Simulation summary

Compound, Symmetry, Case, Theory, Result
Sr₂AsNbO₆, P4/mmm, on the lattice of Sr2SbNbO6, DFT (PBE), mean distance to the nearest neighbour 2.199 Å; mean distance from the As site to its 6 nearest neighbours 2.135 Å
As2Se3, -, "sheet, on the lattice of As2S3", DFT (PBEsol), electron effective mass 0.92 m_e